Simulation summary

r2SCAN+rVV10 predicts that SnSiGeO6 in P1, triclinic has a hole mass (harmonic mean over directions) of 3.691 m_e.
PBE+U predicts that CoNi2F6 in P4_2/mnm, tetragonal has a magnetic moment of 0.0 μB/atom.
r2SCAN+D3(BJ) gives GaAlPSb in Pmm2, orthorhombic a theoretical band gap of 0.6 eV.
r2SCAN predicts that NaVPO5 in C2/c, monoclinic (ferromagnetically ordered) has a magnetic moment of 0.1 μB/atom.
r2SCAN gives Fe2PtNi in Pmmm, orthorhombic a volume of 13 Å³/atom.
PBEsol predicts that Ba2TiSnO6 in Pmm2, orthorhombic (ε_biax = +1% in the (010) plane) has a volume of 14 Å³/atom.
LDA gives MgZn2O3 in Imm2, orthorhombic an electron effective mass of 0.24 m_e.
PET-OMat-S (machine-learned potential) gives Hf3Ti2Ge3 in P63/mcm a volume of 18 Å³/atom.
PBEsol predicts that Sr3CuFe2O6 in P4/mmm (+1.6% biaxial strain in the (001) plane, other dimensions held) (remark: doubtful) has an energy relative to the unstrained cell of 5.837 meV/atom.
PBE predicts that NbCo2Al in P4/mmm, tetragonal has a volume of 13 Å³/atom.
optB88-vdW predicts that hafnium ditelluride in P-3m1, trigonal has a lowest optical phonon at the zone centre (negative if imaginary) of 96.21 cm⁻¹.
r2SCAN predicts that YInN2 in P4/nmm, tetragonal (remark: without LO-TO splitting) has a highest zone-center phonon of 618 cm-1.
LDA gives Mg6CdZnSe8 in Cmmm a volume of 20 Å³/atom.
WC predicts that cubic antiperovskite Ca3GeO (remark: doubtful: it includes the strain energy of another functional's geometry) has a formation energy of -1.6 eV/atom.
PET-OMat-S (machine-learned potential) gives a two-dimensional crystal of BiSb5Te9 (uniaxial strain of +1% parallel to the shortest primitive vector) an energy relative to the unstrained cell of 0.534 meV/atom and a uniaxial stress, positive in tension of 0.467 N/m.
PBEsol predicts that Ta6NbC7 in Immm, orthorhombic has a lowest optical phonon at the zone centre (negative if imaginary) of 99.81 cm⁻¹.